Computed values

r2SCAN molecular dynamics predicts that the recoil ejection of Mo from the surface of initially bare Mo(110), then modified (added H: 10.7 per nm²) (kick along the outward normal to the Mo atom, which has 10 Mo-Mo and 3 Mo-H bonds to the surface and lies 1.06 Å below the highest atom, 0.84 nm² cell at 0 K, one trajectory after a recoil of 8.651 eV) has a Mo height change z(13.95 fs) − z(0) of 0.56 Å, a Mo height change z(27.15 fs) − z(0) of 1.05 Å, a Mo height change z(42.55 fs) − z(0) of 1.56 Å, a Mo height change z(57.95 fs) − z(0) of 2.01 Å, a Mo height change z(77.75 fs) − z(0) of 2.50 Å and a Mo height change z(104.15 fs) − z(0) of 3.03 Å. r2SCAN+rVV10 predicts that a Ru atom (bonded to 5 C, and to 4 Ru of the surface) of intact adsorbed (benzene)(1,3-cyclohexadiene)ruthenium on bare Ru(0001) (coverage 0.99 per nm²) (remark: partly dissociated, with a bond stretched by over 18%) has a minimum Ru–C bond length of 2.15 Å, a largest bond length d(Ru–C) of 2.33 Å, a shortest bond length Ru-Ru (to the surface) of 2.42 Å, a longest bond length Ru-Ru (to the surface) of 3.17 Å and a height z (z = 0 at the top heavy atom of the adsorbate-free surface) of 1.9 Å. DD-RSH-CAM gives the point defect Si_Se in ordered GeSe0.75S0.25 in P-1 (atomically ordered alloy, substitution at the 2i Wyckoff site, 3 neighbouring Ge atoms, average site–Ge distance 2.57 Å) (remark: a charge may not be stable) a (+4/+2) level relative to the valence band maximum of 0.14 eV, a (+4/+2) level's depth below the conduction band minimum of 1.27 eV, a (0/-1) level relative to the valence band maximum of 0.59 eV, a (0/-1) level's depth below the conduction band minimum of 0.82 eV, a (-1/-2) level relative to the valence band maximum of 0.62 eV and a (-1/-2) level's depth below the conduction band minimum of 0.79 eV. HSE06 on r2SCAN geometries predicts that an In atom (bonded to 6 O; 2.62 Å from the defect) at an O vacancy holding two H (charge +2; as one H on metal and a hydroxyl; the missing O was bonded to 2 In and 1 Zn; nearest metals Zn at 1.9 Å, In at 2.3 Å, In at 2.5 Å, Zn at 2.7 Å and In at 3.4 Å) in amorphous oxide of In and Zn in the atomic ratio 5:1 (remark: such values missed their lab check, which had only other elements; a learned potential made the glass) has a C_Q(¹¹⁵In) of -337 MHz. PBEsol on r2SCAN geometries predicts that the point defect Ge_Al in intermetallic PtAl2 in Fm-3m (remark: not checked against measurements) has a dissolution energy of Ge with elemental bulk Ge and Al as reference states of 0.59 eV. PBE0-D3(BJ)//ωB97X-D3(BJ) (ωB97X-V for some structures) predicts that gas-phase ligand exchange between WH2(O)Cl2 and SiH4 to form WH3(O)Cl and SiH3Cl (remark: not checked against measurements) has an enthalpy of activation at 298 K (singlet pathway, from separated reactants) of 63.1 kJ mol⁻¹. LAK on r2SCAN geometries gives an O atom (bonded to 3 Ga; 2.20 Å from the defect) at an O vacancy holding two H (charge 0; as two H on metals; the missing O was bonded to 3 Ga; nearest metals Ga at 1.6 Å, Ga at 2.0 Å, Ga at 2.1 Å, Ga at 3.0 Å and Ga at 3.6 Å) in Ga2O3 in the amorphous phase (remark: such values missed their lab check; a learned potential made the glass) an electric quadrupole coupling constant C_Q of the O-17 nucleus of 5.69 MHz. TASK predicts that interstitial-type O defect near the boundary of non-crystalline HfO2 on non-crystalline InGa3Zn2O8 (0.3 Å into amorphous InGa3Zn2O8 from interface 1, bonded to 1 O + 2 Zn at charge +1 and to 2 Hf + 2 Zn at charge -2) (remark: one site in one model; includes a wider rearrangement of the stack; the same calculation in HSE06 missed its lab check) has an E(0/-2) − E_V, with E_V of amorphous InGa3Zn2O8 of 1.17 eV. G0W0@ωB97X-D3(BJ)//ωB97X-D3(BJ) predicts that gaseous ReH (name: rhenium monohydride) (remark: not checked against measurements) has a binding energy of the occupied level numbered 1 from the HOMO, degenerate sets counted once of 6.8 eV, a binding energy of the occupied level numbered 2 from the HOMO, degenerate sets counted once of 9.0 eV, a binding energy of the occupied level numbered 3 from the HOMO, degenerate sets counted once of 9.6 eV, a binding energy of the occupied level numbered 4 from the HOMO, degenerate sets counted once of 9.9 eV, a binding energy of the occupied level numbered 5 from the HOMO, degenerate sets counted once of 12.1 eV and a binding energy of the occupied level numbered 6 from the HOMO, degenerate sets counted once of 12.7 eV. HSE06 hybrid DFT predicts that C on Si's site next to F on C's site in 4H-SiC in P63mc (on the hexagonal site of Si and the quasi-cubic site of C, net spin 0 μB at charge +3 and 1 μB at charge +2, in a metastable form at charge +3) has a (+3/+2) level relative to the valence band maximum of 0.88 eV and a (+3/+2) level's depth below the conduction band minimum of 2.26 eV. harmonic transition-state theory on optB88-vdW//rev-vdW-DF2 predicts that the reaction Al(CH3)* → Al* + CH3* on Al/Ir-terminated IrAl(110) precovered with 9.8 Al per nm² (1.02 nm² surface supercell) (remark: the same calculation in rev-vdW-DF2 missed its lab check on clean surfaces' barriers; an adsorbed state may be short-lived; the search may have missed a lower arrangement of the layer) has a log10(k_1/s⁻¹), forward step, T = 200 °C of 7.6, a log10(k_1/s⁻¹), forward step, T = 300 °C of 8.5 and a log10(k_1/s⁻¹), forward step, T = 400 °C of 9.1. r2SCAN meta-GGA predicts that one additional N atom incorporated in an amorphous Ru50Ta50 matrix (single periodic cell, energetically preferred site, surrounded by Ta at 2.06, 2.07, 2.10, 2.16, 2.19 Å) (remark: a most stable site has a host atom moved to another place, and a lower one may have been missed; a learned potential made the glass) has a lowest of the three N vibrational frequencies with host atoms fixed of 472 cm⁻¹, a frequency of the second-lowest of the three nitrogen vibrational modes with the host held fixed of 515 cm⁻¹ and a ν_max of the three N modes (host fixed) of 623 cm⁻¹. CCSD(T)//ωB97X-D3(BJ) gives the gas-phase dissociation SiMe2F(NHSiMe3) → SiMe2(NHSiMe3) + F (remark: not checked against measurements) a BDE(0 K) of 6.97 eV. optB88-vdW//rev-vdW-DF2 gives H2 adsorbed on F-precovered Rh(111) with 11.9 F atoms per nm² (1.01 nm² surface supercell) (remark: a rough estimate, and no saddle) an energy cost of forcing the molecule through the layer, with respect to the gas of 0.20 eV. RPBE gives supported Ni_6 on the bare CoSi2(111) surface terminated by the Si-Co-Si trilayer (most favorable adsorption geometry found, cluster unreacted with the surface) (remark: the same calculation in r2SCAN+rVV10 missed its lab check; a larger cell may hold a lower, longer shape; rests on an intact structure that is metastable against reacting with the surface; the flat form isn't level) an E_b/n relative to isolated adatoms (positive = attractive) of -0.67 eV, an energy per atom relative to the bulk metal of -0.22 eV, a mean adsorption energy per atom relative to free atoms (positive = exothermic) of 4.35 eV, a fragmentation energy, N → 4 + 2 atoms, both fragments adsorbed of -0.75 eV and a fragmentation energy, N → 3 + 3 atoms, both fragments adsorbed of -0.87 eV. r2SCAN meta-GGA gives an O vacancy near the interface of SiO2 on the polar faces of GaN (2.5 Å into the amorphous SiO2 from interface 1, the Ga face, (0001), of GaN against SiO2) (remark: one site in one model; a metastable level in HSE06; the defect moves or rebonds away from this site; the same calculation in HSE06 missed its lab check) an ε(+2/+1) − E_VBM, GaN of 1.81 eV. PBE0-D3(BJ) on r2SCAN+rVV10 geometries predicts that one CH4 molecule in TiSi2O6 glass (remark: not checked against measurements; a learned potential made the glass; in some cells counted from a lower form of the glass) has a solution energy at the most stable site (relative to the free gas, negative if bound, median of 5 cells) of -0.33 eV. DD-RSH-CAM gives the point defect P_i in ordered Mg0.75Cd0.25Te in P-43m (chemically ordered alloy) a distance between P and its nearest neighbor Cd in the +1 charge state of 2.51 Å, a distance between P and its nearest neighbor Te in the 0 charge state of 2.40 Å and a distance between P and its nearest neighbor Cd in the -1 charge state of 2.50 Å. r2SCAN+rVV10 predicts that the reaction Hf-O + HCl → Hf-Cl + H-O of one molecule with one Hf-O bond in Hf2Si2O5N2 glass (at one 2.02 Å bond picked for a low transition state, with the attacked Hf bonded to 3 O and 2 N, and the leaving O to 1 Si and 1 Hf at an angle of 104° to the bond, at the transition state) (remark: a learned potential made the glass; the attacked bond doesn't fully break) has a Bader charge on the attacked Hf atom of 2.53 e, a Bader charge of the leaving oxygen of -1.50 e, a Bader charge q of the Cl from the incoming molecule of -0.38 e and a net Bader charge on the transferring H of 0.39 e. r2SCAN + T-matrix and Boltzmann transport predicts that the point defect Pd_Zn in wurtzite ZnO in P6_3mc (charge state +1, 3 unpaired electrons, free-carrier scattering neglected, defect concentration 1 × 10²⁰ cm⁻³) (remark: this method missed its lab check on dopants that give free carriers; the defect's scattering is probably a little low; leaves out scattering by the defect's spin or reorientation; the longest shear waves are probably too slow) has an average inverse relaxation time for phonon-defect scattering at 0.5 THz of 0.043 ns⁻¹ and an average inverse relaxation time for phonon-defect scattering at 1 THz of 0.78 ns⁻¹. ωB97X-D3(BJ) predicts that the gas-phase addition Mo((CH3)3CN)2(N(CH3)2)2 + SiH4 → MoH(SiH3NC(CH3)3)((CH3)3CN)(N(CH3)2)2 has a reaction entropy ΔS_r (298 K, 1 bar) of -208.2 J/(mol K) and a ZPE correction to ΔH_rxn of 20.1 kJ mol⁻¹. LAK on r2SCAN geometries predicts that an In atom (with a share of the trapped electrons; neighbours O at 2.15, 2.25, 2.31 and 2.31 Å; nearest metal In at 2.77 Å; 2.65 Å from the defect) at interstitial H (charge -1; as a hydroxyl; nearest metals In at 2.5 Å, Zn at 2.5 Å, In at 2.6 Å, In at 2.7 Å and In at 3.0 Å) in amorphous oxide of In and Zn in the atomic ratio 2:1 (remark: such values missed their lab check, which had only other elements; a learned potential made the glass; it may ionize in a larger cell; metals trap two of the electrons, and in HSE06 such forms are almost never as stable as charge +1; the sign means little, as η is near 1) has a C_Q(¹¹⁵In) of -222 MHz and a quadrupolar asymmetry of 0.99. r2SCAN+rVV10 gives ZrO2:(La,Nb) in the polar Pca2₁ phase, on 6.25% and 6.25% of cation sites respectively (+2% biaxial strain relative to the polar phase's (001) plane, lowest-energy orientation for this phase, one Zr28La2Nb2O64 SQS cell) an ECN(La) of 6.9, an average bond length l_av of La of 2.394 Å, an ECN(Zr) of 6.4, an average bond length l_av of Zr of 2.151 Å, an ECN(Nb) of 5.7 and an average bond length l_av of Nb of 2.019 Å. r2SCAN with a full core hole predicts that an O atom (neighbours Ga at 1.86 Å (which has 5 O), Ga at 1.87 Å (4 O), Ga at 1.93 Å (5 O)) in amorphous indium gallium zinc oxide with an atomic ratio of In:Ga:Zn = 2:3:1 (pristine, quenched model 4, 1 eV broadening, energies calibrated against the measured ZnO peak) (remark: such values missed their lab check; a learned potential made the glass) has a photon energy at which the O K-edge absorption cross section first reaches 0.25 Mb of 533.42 eV, a center of gravity of the O K-edge absorption from 528 to 548 eV of 538.56 eV, an O K-edge NEXAFS peak position (1st of 2) of 536.1 eV and an E_peak (O K-edge XAS, 2nd of 2 peaks) of 542.6 eV. DFT (PBEsol) gives the band of the Sn-O stretch of OH bonded to Sn (one mode per cell) at the reacting site after the step Sn-O-H* + HfCl4 → Sn-O-HfCl3* + HCl (earlier: SnCl4 binds at O-H and loses Cl as HCl, then H2O replaces the grafted group's Cl with OH, releasing HCl (three times)) on α-cristobalite SiO2(101) with 4.9 single silanols per nm² (1.6 nm² cell) (remark: not checked against measurements; the product may have lower forms; rough, from few k-points) a sum of the two in-plane components of the infrared intensity per cell of 41 km/mol. r2SCAN+rVV10 predicts that Sc-doped monoclinic ZrO2 (P21/c) with Sc on 12.5% of cation sites and charge-compensating vacancies on 3.12% of O sites (-2% biaxial strain relative to the polar phase's (001) plane, lowest-energy orientation for this phase, one Zr28Sc4O62 SQS cell) has a mean Born charge of scandium of 3.92 e, a mean Born charge of zirconium of 5.25 e and a mean Born charge of oxygen of -2.62 e. r2SCAN meta-GGA predicts that cobalt diffusing interstitially in Pd2Si (palladium silicide) in P-62m has a net Bader charge of the Co atom in the transition state of 0.23 e, a transition-state cobalt magnetic moment of 1.73 μB, a V_rel (saddle point) of 24.0 Å³, a d_min(Co-Si) at the TS of 2.34 Å and a d_min(Co-Pd) at the TS of 2.52 Å. PW6B95-D3(BJ)//ωB97X-D3(BJ) predicts that the pre-reaction complex of the gas-phase protolysis W(CH3O)Cl4 + CH3OH → W(CH3O)2Cl3 + HCl (multiplicity: doublet) (remark: not checked against measurements; strong spin-orbit coupling is left out) has a 298 K enthalpy referenced to the isolated reactants of -85.7 kJ mol⁻¹. ωB97M-V/SMD//B3LYP-D4 predicts that the third intermediate in breaking the Si-O bond of the SiO2 model cluster Si(OSiH3)3-OH with NH3 in water (3 further explicit waters, etchant at 1 mol/L, associative path; at this point: adduct) (remark: a structure keeps a stray imaginary mode) has a WBI(Si–N, new bond) of 0.77. HSE06 on r2SCAN+rVV10 geometries gives wurtzite AlN with oxygen substituted on 6.25% of anion sites and a compensating cation-vacancy concentration of 2.08% of cation sites ((0001) film at -2% biaxial strain, Al47N45O3 cell, uniform polarization reversal through the layered hexagonal structure) a calculated band gap (at the transition state) of 5.08 eV. r2SCAN+rVV10//rev-vdW-DF2 gives AlCl2F adsorbed on Al-terminated D023-ZrAl3(110) (remark: the same calculation in rev-vdW-DF2 missed its lab check) an adsorption energy (negative values indicate binding) of -2.47 eV and a formation energy referenced to solid Al and gas-phase HCl, HF and H2 of -5.83 eV. LAK on r2SCAN geometries gives the 12 In atoms in amorphous indium gallium zinc oxide with an atomic ratio of In:Ga:Zn = 1:4:1 (quenched structure 7, no defects) (remark: such values missed their lab check, which had only other elements; a learned potential made the glass) an average absolute nuclear quadrupole coupling constant C_Q of ¹¹⁵In across all sites of 180 MHz, an average magnitude of C_Q(¹¹⁵In) for the 6 In atoms bonded to 5 O of 168 MHz and an average magnitude of C_Q(¹¹⁵In) for the 6 In atoms bonded to 6 O of 193 MHz.